Computed values

Q: What does r2SCAN meta-GGA give for a Co_Rh center in CaYRh4Ge4 (Cmmm) (1 in 12)?
A: The cell length a is 5.820 Å, the b lattice parameter is 5.820 Å, the lattice parameter c is 10.31 Å, the average distance from the impurity site to the 4 nearest atoms is 2.359 Å and the relative change in mean atomic volume is -0.837 %.

Q: What does HSE06 hybrid DFT give for a V_Pd^0 center in PtPdAuBi (F-43m) (32-atom cell) (remark: doubtful)?
A: The electronic DOS in a window of about ±0.4 eV centered on the Fermi energy is 0.305 states/eV per atom.